## orthorhombic YGa [#63]
r²SCAN results
density of states within about 0.4 eV of the Fermi level: 0.671 states/eV per atom

## rhombohedral PtBi2Se [#166]
GGA-PBEsol results
elastic Debye temperature: 159.1 K